Calculated properties

- single Sc atom on suspended h-BN monolayer with a tetravacancy centred on one N whose 6 edge atoms are each terminated by one H, at the energy maximum along the penetration reaction coordinate: r2SCAN+rVV10 closest Sc–B distance 2.55 Å, sheet deformation energy 1.62 eV